Q: What does rVV10 give for a neutral missing Te atom (site 2 of 3) in TiHf2Te6 (P-3m1) (36-atom cell, from the pure elements)?
A: The formation energy is 2.4 eV.

Q: What does SevenNet-l3i5 (machine-learned potential) give for neutral Nb on the Mo site in MoNb2Si2 (P4/mbm) (30-atom cell, from the pure elements)?
A: The formation energy is -0.2 eV.

Q: What does HSE06+D3(BJ) give for neutral Se on the Sn site (site 2 of 4) in Sn4GeS4Se6 (P3m1) (45-atom cell, from the pure elements) (remark: doubtful: it includes the strain energy of another functional's geometry)?
A: The formation energy is 2.1 eV.

Task: estimate the MS0 result for a neutral missing Au atom in AuPtTi6 (Pm-3) (32-atom cell, from the pure elements) (remark: doubtful: it includes the strain energy of another functional's geometry).
Answer: formation energy 4.8 eV